First-principles data

1. rhombohedral RbTl₂AlF₆ (R3̄m): r2SCAN meta-GGA field gradient Vzz (Rb) -7.01 ×10²¹ V/m², field gradient's asymmetry (Rb) 0.00, quadrupole coupling size (Rb) 22.6 MHz, highest NQR line (Rb) 11.3 MHz, field gradient Vzz (Tl) 1.36 ×10²¹ V/m², field gradient's asymmetry (Tl) 0.00
2. tetragonal La₂ScPt₃Al₄ (P4̄m2): r2SCAN meta-GGA resistivity times mean free path along worst axis 54.5 ×10⁻¹⁶ Ω m²
3. monoclinic BaHfS₃ (C2/m): r²SCAN+rVV10 elastic constant (C44) 3.0 GPa, elastic constant (C55) 18.8 GPa, elastic constant (C66) 24.2 GPa, elastic constant (C15) 4.8 GPa, elastic constant (C25) 5.1 GPa, elastic constant (C35) 8.4 GPa
4. rhombohedral Sr₂Pd₁₅Au₂ (R3̄m): r2SCAN meta-GGA width of hyperbolic range 0.00 eV, mean interband ε2 from 800 to 2500 nm 43